r2SCAN predicts that BiIn2Se (space group R-3m, rhombohedral) (remark: doubtful) has a relative energy vs. C2/m ordering of 39.10 meV per atom.